Calculated properties

transition-state theory on optB88-vdW//r2SCAN+rVV10 (no better than guessing on published processes) run on bare Cu(111) versus methylated amorphous SiO2 (a model of SiOCH), with 2.8 Si-CH3 and 1.4 OH per nm², initial uptake of (diisopropylamino)silane with no inhibitor, precursor at 10 Pa (remark: r2SCAN+rVV10 missed its lab check on sticking probabilities; first steps on ideal surfaces, not a film's selectivity; one patch of a glass that a learned potential made; the slab may have a lower form; this approach missed its lab check on selectivity; uptake on Cu(111) may be too high) finished: log10 of the ratio of the uptake rate on Cu(111) to that on SiOCH at 150 °C = 0.7, log10 of the ratio of the uptake rate on Cu(111) to that on SiOCH at 250 °C = 1.8, log10 of the ratio of the uptake rate on Cu(111) to that on SiOCH at 350 °C = 2.6